With PBEsol, we obtain for a substitutional In impurity at the C site in 4H-silicon carbide [P63mc] (hexagonal C position in the 4H lattice, charge q = +1, 2 unpaired e⁻) (remark: its small supercell probably lowers the symmetry; from a small supercell, whose images affect the defect strongly; sensitive to a small gap between the defect's levels) an on-site IFC of In (softest axis) of 15.0 eV/Å², an In self-force constant in the principal direction of intermediate stiffness of 15.4 eV/Å² and an on-site IFC of In (stiffest axis) of 21.6 eV/Å².

With PBE0-D3(BJ)//ωB97X-D3(BJ), we obtain for the gas-phase dissociative electron attachment e⁻ + AlMe2(NCO) → AlMe(NCO)⁻ + CH3 (remark: not checked against measurements) a 0 K thermochemical limit for the reaction of 1.99 eV.

With ωB97M-V//PBE0-D3(BJ), we obtain for the gas-phase reaction Sb(OiPr)3 → SbH(OiPr)2 + Me2CO (remark: not checked against measurements) a ΔH_298K for the reaction of 108.1 kJ/mol, a ΔG_rxn at 298 K and 1 bar of 51 kJ/mol, a ΔG_rxn at 500 K and 1 bar of 11 kJ/mol and a ΔG_rxn at 700 K and 1 bar of -30 kJ/mol.

With transition-state theory on rev-vdW-DF2//r2SCAN+rVV10, we obtain for the reaction O-H* + Ru(C6H6)(chd) → O-Ru(chd)(C6H6·H)* (Ru(C6H6)(chd) = (benzene)(1,3-cyclohexadiene)ruthenium) on amorphous TiO2 surface with an OH density of 4.1 nm⁻² (1.46 nm² slab cell, gas phase at 10 Pa) (remark: this method missed its lab check on sticking probabilities; a lower path may exist; one patch of a glass that a learned potential made; the product can fall back, so it assumes a further step that takes 1 s; with estimated vibrations) a lg(r_net / s⁻¹) per site, competing pathways excluded, T = 150 °C of -7.3, a lg(r_net / s⁻¹) per site, competing pathways excluded, T = 250 °C of -8.8, a lg(r_net / s⁻¹) per site, competing pathways excluded, T = 350 °C of -9.9 and a lg(r_net / s⁻¹) per site, competing pathways excluded, T = 450 °C of -10.7.

With PBEsol ΔSCF on r2SCAN+rVV10 geometries, we obtain for a Mo atom (in C5MoO5; bonded to 5 C, and to Si of the surface) of reacted Mo(CO)6 (split into C5MoO5 (on Si) and CO (on Si)) on clean Si(100)-p(2×2) surface with asymmetric dimers (adsorbed at an areal density of 0.85/nm²) (remark: its lab check passed, but had no case like this; its calibration, in a metal, may not carry over; other products may be lower; less sure for a transition metal in a compound) a binding energy Eb of the molybdenum 3d5/2 level with respect to the vacuum level of the surface without adsorbates (calibrated to one measured line) of 233.20 eV.

Calculations on the vapor-phase elimination of atomic Cl from BiOCl to give BiO with PBE0-D3(BJ)//ωB97X-D3(BJ) (remark: not checked against measurements) yield a BDE at 0 K of 2.92 eV.

With ωB97M-V//ωB97X-D3(BJ), we obtain for gaseous As(CF3) (name: (trifluoromethyl)arsenic) an As 4p character of the vertically ionized orbital of 94 % and a root-mean-square radius of the orbital emptied on vertical ionisation of 1.5 Å.

Calculations on the reaction N2H4* → NH2NH* + H* on Mo/N-terminated β-Mo2N(001) with rev-vdW-DF2 (remark: not checked against measurements) yield a reaction energy for separately adsorbed reactants and products of -0.65 eV.